Computed values

β-Si3N4(10-10) surface with 4.5 NH2 groups and 4.5 NH groups per nm², etch step (*N)3Si(NH2) + HF(g) + HF(g) → (*N)2SiF(NH2) + *NH + HF(g) (HF breaking the Si-N back bond, with a second HF as the proton's relay), supercell cross-section 1.32 nm² | HSE06-D3(BJ)//r2SCAN+rVV10 with a CCSD(T) cluster correction (remark: r2SCAN+rVV10 missed its lab check on barriers; a higher saddle may lie on the way; a lower path may exist; the saddle covers only a later part of the step) | transition-state energy (relative to the separated reactants): 0.45 eV